DFT results

formula	space group	case	expt.	theory	remark	result
C$_{6}$Br$_{4}$O$_{6}$Ru$_{2}$	C2/m, no. 12	P = 8 GPa	-	GW (G₀W₀@HSE06)	-	calculated smallest direct gap 4.620 eV
C$_{12}$H$_{4}$F$_{4}$Cl$_{2}$Se$_{2}$	P$\bar{1}$, no. 2	ε_[010] = -0.5%, uniaxial	-	HSE06+D3	-	calculated smallest direct gap 2.651 eV; energy relative to the unstrained cell 0.075 meV/atom; uniaxial stress, positive in tension -0.270 GPa
CaIrAlO$_{6}$	P$\bar{3}$1c, no. 163	at the lattice parameters of BaIrAlO$_{6}$	-	GAM	doubtful: the gap is so narrow that the bands may be crossed or inverted	calculated smallest direct gap 0.159 eV
CBrAs	R3m, no. 160	-	-	GLLB-SC	-	calculated smallest direct gap 4.893 eV
KPH	P1, no. 1	ε_[100] = +1.5%, uniaxial	-	r2SCAN	doubtful: this method may have relaxed the cell to another structure than the given one	calculated smallest direct gap 2.349 eV
Ti$_{5}$Pt$_{3}$Ni$_{2}$Ge$_{5}$	C2, no. 5	P = 15 GPa	-	GW (G₀W₀@r2SCAN)	-	calculated smallest direct gap 1.287 eV
SrSiF6	R-3	-	-	HSE06	-	calculated smallest direct gap 9.539 eV
Cu$_{2}$HgSiS$_{2}$TeSe	P1, no. 1	-4.5% biaxial (001) strain at constant perpendicular cell length	-	HSE06	-	calculated smallest direct gap 1.569 eV; energy relative to the unstrained cell 43.25 meV/atom; mean in-plane stress, positive in tension -7.573 GPa
cadmium aluminum oxide (CdAl$_{2}$O$_{4}$)	Imma, no. 74	+4.5% (001) biaxial strain	-	MS1	-	calculated smallest direct gap 2.223 eV
double perovskite tricalcium tungstate	-	ε_[100] = +1.2%, uniaxial	-	HSE06	-	calculated smallest direct gap 4.816 eV; median energy of the optical transitions 9.588 eV
defect chalcopyrite mercury selenogallate	-	ε_[001] = +3%, uniaxial	unstrained HgGa2Se4 (thiogallate, I-4): smallest direct gap 1.95 eV (300 K, optical)	HSE06@PBE	-	calculated smallest direct gap 1.745 eV
CuNb$_{13}$O$_{33}$	C2/m, no. 12	+3% (100) biaxial strain	-	HSE06	-	calculated smallest direct gap 2.501 eV; energy relative to the unstrained cell 21.60 meV/atom; mean in-plane stress, positive in tension 7.803 GPa